Computed values

Calculations on intermetallic TiCuAl2 (P4/mmm) with revTPSS yield a D(E) averaged from about 0.2 eV below to about 0.2 eV above EF of 0.454 states/eV per atom and a Fermi velocity averaged over the Fermi surface of 4.658 10⁵ m/s.